Formula  Case  Method  Remark  Result
reaction Rh(cyclo[CCH2CH2CHCHCH2CH2CH])(acac)* → Rh(acac)* + cyclo[CCH2CH2CHCHCH2CH2CH]* on Rh(211)  acac: acetylacetonate  harmonic transition-state theory on optB88-vdW//rev-vdW-DF2  the same calculation in rev-vdW-DF2 missed its lab check on barriers; an adsorbate's ring lies on the surface, and has nearly left its metal  decadic logarithm of the forward rate coefficient in s⁻¹ at 200 °C 11.9; decadic logarithm of the forward rate coefficient in s⁻¹ at 300 °C 12.1; decadic logarithm of the forward rate coefficient in s⁻¹ at 400 °C 12.1
the reaction Al(CH3)3* → Al(CH3)2* + CH3* on Mo(110) precovered with 8.0 Cl per nm²  1.12 nm² cell  harmonic transition-state theory on r2SCAN+rVV10//rev-vdW-DF2  the same calculation in rev-vdW-DF2 missed its lab check on clean surfaces' barriers; the saddle has no imaginary mode on a rigid slab; the layer rearranges into a higher form than its reference, and a lower one may exist; may be too fast, as any rise to the separated fragments isn't counted  decadic logarithm of the forward rate coefficient in s⁻¹ at 200 °C -0.3; decadic logarithm of the forward rate coefficient in s⁻¹ at 300 °C 1.3; decadic logarithm of the forward rate coefficient in s⁻¹ at 400 °C 2.4; log10 of the reactive uptake coefficient at 300 °C, excluding site blocking by the layer -10.6